Computed values

| Formula | System | Method | Remark | Result |
|---|---|---|---|---|
| SiC (polytype 3C, space group F-43m, dopant P, Si-site dopant occupancy 6.25%, concentration 3.0×10²¹ cm⁻³) | periodically repeated neutral dopants, lattice constants fixed at the undoped r2SCAN values, no SOC | HSE06 on r2SCAN geometries | this method missed its lab check | rigid-band electron optical effective mass of the undoped host at equal carrier density 0.402 mₑ; unscreened plasmon energy of the undoped host at matched electron density in the rigid-band approximation (RBA) 3.22 eV |
| a-SiO₂ with a surface OH coverage of 4.1 per nm² | reaction O-H* + SiMe2(nBu)(NMe2) → O-SiMe2(nBu)* + HNMe2 (SiMe2(nBu)(NMe2) = butyl(dimethylamino)dimethylsilane), 1.45 nm² periodic slab model | ωB97M-V//r2SCAN+rVV10 | r2SCAN+rVV10 missed its lab check on barriers; one patch of a glass that a learned potential made; the slab has a lower form | reaction barrier from the adsorbed state 0.49 eV; apparent barrier (transition state vs. separated reactants) -0.68 eV |
| bare amorphous HfO2 | reaction [C2H6N]* + HfCl4 → Cl* + [C2H6N]HfCl3* at a full inhibitor layer of (dimethylamino)trimethylsilane (bound by SiMe3(NMe2) → SiC3H9* + C2H6N*; 0.8 per nm²), 1.19 nm² cell | optB88-vdW//r2SCAN+rVV10 | not checked against measurements; in the adsorbed product the ligand only bridges to the surface; one patch of a glass that a learned potential made; other bonds change too | energy change of reaction from isolated reactants to adsorbed products -3.39 eV |
| bare Cu(111) | reaction triazole → C2H2N3* + H* (by N-H scission; triazole = 1,2,4-triazole), 0.88 nm² cell | rev-vdW-DF2//r2SCAN+rVV10 | r2SCAN+rVV10 missed its lab check on barriers | reaction barrier from the adsorbed state 1.03 eV; apparent barrier (transition state vs. separated reactants) 0.28 eV |